* CrPSe4 in P-1, neutral Se vacancy (site 2 of 4), 36-atom cell: HISS calculated max. energy gap near E$_F$ 1.615 eV, calculated ε(lowest unoccupied) − ε(highest occupied) 1.615 eV, net spin magnetic moment per cell 18 μ_B, max. atomic spin moment m$_s$ 3.261 μ_B
* hafnium nickel germanide HfNiGe in F$\bar{4}$3m: mBJ calculated max. energy gap near E$_F$ 0.524 eV, calculated ε(lowest unoccupied) − ε(highest occupied) 0.524 eV
* Ta2NbVO10 in Amm2, neutral V interstitial, 28-atom cell: DFT-HSE06 calculated max. energy gap near E$_F$ 2.576 eV, calculated ε(lowest unoccupied) − ε(highest occupied) 2.576 eV, net spin magnetic moment per cell 5 μ_B
* silver zinc iodide in Pmn2$_1$, Ga-on-Zn substitution, site fraction 1/4: DFT-HSE06 calculated max. energy gap near E$_F$ 1.399 eV, calculated ε(lowest unoccupied) − ε(highest occupied) 0.793 eV, net spin magnetic moment per cell 1 μ_B, max. atomic spin moment m$_s$ 0.288 μ_B
* BiSbTe2Se, sheet: LAK calculated max. energy gap near E$_F$ 0.981 eV, calculated ε(lowest unoccupied) − ε(highest occupied) 0.981 eV
* zinc-blende cadmium(II) telluride in F$\bar{4}$3m, Si-on-Te substitution, site fraction 1/16: DFT-HSE06 (remark: doubtful: the k-mesh, or the interpolation on it, may be too coarse) calculated max. energy gap near E$_F$ 0.846 eV, net spin magnetic moment per cell 2 μ_B, max. atomic spin moment m$_s$ 0.286 μ_B [experiment: undoped CdTe (F-43m): band gap 1.45 eV (298 K)]
* scandium bismuth iron oxide ScBiFe$_2$O$_6$ in Amm2, neutral O vacancy (next to 1 Fe), 30 atoms per supercell: DSH (remark: not the ground state) calculated max. energy gap near E$_F$ 3.290 eV, calculated ε(lowest unoccupied) − ε(highest occupied) 3.290 eV, net spin magnetic moment per cell 28 μ_B, max. atomic spin moment m$_s$ 4.213 μ_B
* beryllium zinc iodide BeZnI$_4$ in C2, S-on-I substitution, site fraction 1/24: HISS calculated max. energy gap near E$_F$ 2.379 eV, calculated ε(lowest unoccupied) − ε(highest occupied) 2.122 eV, net spin magnetic moment per cell 1 μ_B, max. atomic spin moment m$_s$ 0.486 μ_B
* trirutile MgBi$_2$O$_6$, F-on-O substitution (site 1 of 2), site fraction 1/24: DFT-HSE06 calculated max. energy gap near E$_F$ 0.635 eV, calculated ε(lowest unoccupied) − ε(highest occupied) 0.000 eV [experiment: undoped MgBi2O6 (P42/mnm): optical gap 1.8 eV (diffuse reflectance)]
* CdZn$_5$S$_5$Se in Cm, neutral Se on the S site (site 4 of 5), 36 atoms per supercell: r2SCAN0 calculated max. energy gap near E$_F$ 3.529 eV, calculated ε(lowest unoccupied) − ε(highest occupied) 3.529 eV
* Li2MgI4 in Cmmm: AK13 calculated max. energy gap near E$_F$ 5.214 eV, calculated ε(lowest unoccupied) − ε(highest occupied) 5.214 eV
* Mg$_2$Zn$_6$S$_5$Se$_3$ in P3m1: M06-SX calculated max. energy gap near E$_F$ 2.805 eV, calculated ε(lowest unoccupied) − ε(highest occupied) 2.805 eV
* In$_8$Te$_4$Se$_3$S in P3m1, neutral Te on the Se site (site 2 of 3), 48 atoms per supercell: HSE06+D3(BJ) calculated max. energy gap near E$_F$ 0.436 eV, calculated ε(lowest unoccupied) − ε(highest occupied) 0.436 eV
* In$_3$SbTe$_6$ in P2$_1$/m: r2SCAN+D3(BJ) calculated max. energy gap near E$_F$ 0.203 eV, calculated ε(lowest unoccupied) − ε(highest occupied) 0.203 eV
* copper(I) tetracyanoborate in P$\bar{4}$3m, Br-on-Cu substitution, site fraction 1/4: MGGAC calculated max. energy gap near E$_F$ 2.021 eV, calculated ε(lowest unoccupied) − ε(highest occupied) 2.021 eV
* orthorhombic zinc silicon nitride, Cu-on-Zn substitution, site fraction 1/8: r2SCAN+D4 calculated max. energy gap near E$_F$ 2.866 eV, calculated ε(lowest unoccupied) − ε(highest occupied) 0.328 eV
* TaSe$_2$H in R3m: M08-SO calculated max. energy gap near E$_F$ 4.370 eV, calculated ε(lowest unoccupied) − ε(highest occupied) 4.370 eV
* RaMn2O3 in C2/m, neutral F interstitial, 36-atom cell: r2SCAN+rVV10 calculated max. energy gap near E$_F$ 0.969 eV, calculated ε(lowest unoccupied) − ε(highest occupied) 0.969 eV
* Cd3Zn2Se3Te2 in P1, In substituting for Zn (next to 3 Se and 1 Te), 1 in 6: DFT-HSE06 (remark: doubtful: a hybrid seldom loses a moment, so this one has probably kept a false state from its start) calculated max. energy gap near E$_F$ 0.820 eV, calculated ε(lowest unoccupied) − ε(highest occupied) 0.000 eV, net spin magnetic moment per cell 0.000 μ_B, max. atomic spin moment m$_s$ 0.000 μ_B
* YSc4AlN6 in Cm, neutral N vacancy (next to 2 Al and 4 Sc), 24-atom cell: DFT-HSE06 calculated max. energy gap near E$_F$ 0.394 eV, calculated ε(lowest unoccupied) − ε(highest occupied) 0.000 eV
* lanthanum copper oxide LaCuO$_2$ in P6$_3$/mmc, Lu-on-La substitution, site fraction 1/8: r2SCANh calculated max. energy gap near E$_F$ 3.639 eV, calculated ε(lowest unoccupied) − ε(highest occupied) 3.639 eV
* magnesium zinc selenide MgZnSe$_2$ in Pmc2$_1$, As-on-Se substitution (site 2 of 2), site fraction 1/16: DD-RSH-CAM (remark: doubtful) calculated max. energy gap near E$_F$ 1.734 eV
* RbAg$_2$FeV$_2$O$_8$ in P$\bar{3}$, neutral Fe self-interstitial, 42 atoms per supercell: DD-RSH-CAM (remark: not the ground state; doubtful) calculated max. energy gap near E$_F$ 1.774 eV
* calcium thallium oxide CaTl$_2$O$_4$ in Cmcm, Ge-on-Tl substitution, site fraction 1/12: DFT-HSE06 calculated max. energy gap near E$_F$ 0.980 eV, calculated ε(lowest unoccupied) − ε(highest occupied) 0.000 eV